First-principles data

Formula  System  Method  Remark  Result
hydroxylated (-111) surface of monoclinic HfO2 with terminal and bridging OH coverages of 2.3 and 2.3 nm⁻², respectively  reaction [C4H9S]* + MoO2Cl2 → Cl* + [C4H9S]MoO2Cl at a full inhibitor layer of butanethiol (bound by BuSH + OH* → C4H9S* + H2O; 3.8 per nm²), A = 1.31 nm², P = 10 Pa  transition-state theory on HSE06-D3(BJ)//r2SCAN+rVV10  not checked against measurements; in the adsorbed product the ligand only bridges to the surface; with estimated vibrations  Arrhenius activation energy of desorption of the gaseous product (400 °C) 1.83 eV; log10 of the rate constant of desorption of the gaseous product in s⁻¹ (400 °C) 4.9
methyl-functionalized amorphous SiO2 (model of SiOCH) with 2.8 Si-CH3/nm² and 1.4 OH/nm²  reaction C10H23Si* + H2 → C10H24Si + H* at a full inhibitor layer of (dimethylamino)dimethyl(octyl)silane (bound by SiMe2(nOct)(NMe2) + H* → SiC10H23* + C2H7N; 0.7 per nm²), A = 1.45 nm², P = 10 Pa  transition-state theory on ωB97M-V//r2SCAN+rVV10  r2SCAN+rVV10 missed its lab check on layers' densities and losses; one patch of a glass that a learned potential made; the slab may have a lower form  Arrhenius activation energy of desorption of the gaseous product (250 °C) 0.84 eV; log10 of the rate constant of desorption of the gaseous product in s⁻¹ (250 °C) 10.3
bare Cu(111)  reaction C6H5S* + H2 → PhSH + H* at a full inhibitor layer of benzenethiol (bound by PhSH → C6H5S* + ½ H2; 5.4 per nm²), 1.48 nm² cell, gas at 10 Pa  transition-state theory on r2SCAN+rVV10  this method missed its lab check on layers' densities and losses; may be too slow, as its settled product isn't used  Arrhenius activation energy of desorption of the gaseous product (250 °C) 0.79 eV; log10 of the prefactor of desorption of the gaseous product in s⁻¹ (250 °C) 17.5; log10 of the rate constant of desorption of the gaseous product in s⁻¹ (250 °C) 9.9
non-crystalline Al2O3 with 7.2 surface OH groups per square nanometer  reaction O-H* + GaCl3 → O-GaCl2* + HCl, A = 1.11 nm², P = 10 Pa  transition-state theory on rev-vdW-DF2//r2SCAN+rVV10  not checked against measurements; one patch of a glass that a learned potential made; other bonds change too; the slab has a lower form  Arrhenius activation energy of desorption of the gaseous product (250 °C) 0.26 eV; log10 of the rate constant of desorption of the gaseous product in s⁻¹ (250 °C) 12.5
amorphous Si3N4 with 4.3 NH2 and 4.3 NH per nm²  reaction C4H7O2* + H2O → nPrCOOH + OH* at a full inhibitor layer of butanoic acid (bound by nPrCOOH + NH2* → C4H7O2* + NH3; 4.3 per nm²), 1.16 nm² cell, gas at 10 Pa  transition-state theory on r2SCAN+rVV10  this method missed its lab check on layers' densities and losses; its edge-sharing tetrahedra may be unusually reactive; one patch of a glass that a learned potential made; the slab has a lower form; with estimated vibrations  Arrhenius activation energy of desorption of the gaseous product (250 °C) 0.50 eV; log10 of the prefactor of desorption of the gaseous product in s⁻¹ (250 °C) 17.6; log10 of the rate constant of desorption of the gaseous product in s⁻¹ (250 °C) 12.7
pristine TiN(100)  reaction Mo(cht)(CO)3 → Mo(cht)(CO)2* + CO* (and then CO leaves to the gas; Mo(cht)(CO)3 = tricarbonyl(cycloheptatriene)molybdenum) at a full inhibitor layer of ethanol (bound by EtOH → C2H5O* + ½ H2; 6.7 per nm²), less one molecule per cell,, A = 1.78 nm², P = 10 Pa  transition-state theory on r2SCAN+rVV10  not checked against measurements; with estimated vibrations  Arrhenius activation energy of desorption of the gaseous product (250 °C) 0.74 eV; log10 of the prefactor of desorption of the gaseous product in s⁻¹ (250 °C) 15.8; log10 of the rate constant of desorption of the gaseous product in s⁻¹ (250 °C) 8.7
amorphous MoO3 with 4.1 OH per nm² (a model of molybdenum's native oxide), carrying the product of Ru(chd)(CO)3 → Ru(chd)(CO)2* + CO  reaction Ru(chd)(CO)2* + H2 → Ru(chd)(CO)2(H2) (which leaves the surface), A = 1.46 nm², P = 10 Pa  transition-state theory on r2SCAN+rVV10  not checked against measurements; its electronic state is in doubt; one patch of a glass that a learned potential made; the precursor's own reaction is doubtful  Arrhenius activation energy of desorption of the gaseous product (250 °C) 1.07 eV; log10 of the prefactor of desorption of the gaseous product in s⁻¹ (250 °C) 16.7; log10 of the rate constant of desorption of the gaseous product in s⁻¹ (250 °C) 6.4
Si(100)(2×1) saturated with one NH2/H pair per dimer (all NH2 on one side of the row)  reaction [C4H9S]* + HfCl4 → Cl* + [C4H9S]HfCl3 at a full inhibitor layer of butanethiol (bound by BuSH + NH2* → C4H9S* + NH3; 3.4 per nm²), A = 1.18 nm², P = 10 Pa  transition-state theory on r2SCAN+rVV10  not checked against measurements; the separated products may be too high; with estimated vibrations  Arrhenius activation energy of desorption of the gaseous product (250 °C) 0.83 eV; log10 of the prefactor of desorption of the gaseous product in s⁻¹ (250 °C) 19.5; log10 of the rate constant of desorption of the gaseous product in s⁻¹ (250 °C) 11.4
pristine Ru(0001)  reaction [C2H3O2]* + Ru(acac)2(CO)2 → [C2H3O2]Ru(acac)2(CO)* + CO (Ru(acac)2(CO)2 = bis(acetylacetonato)dicarbonylruthenium) at a full inhibitor layer of acetic acid (bound by AcOH → C2H3O2* + ½ H2; 7.6 per nm²), less one molecule per cell,, A = 1.57 nm², P = 10 Pa  transition-state theory on r2SCAN+rVV10  not checked against measurements; the separated products may be too high; with estimated vibrations  Arrhenius activation energy of desorption of the gaseous product (250 °C) 0.31 eV; log10 of the prefactor of desorption of the gaseous product in s⁻¹ (250 °C) 15.4; log10 of the rate constant of desorption of the gaseous product in s⁻¹ (250 °C) 12.4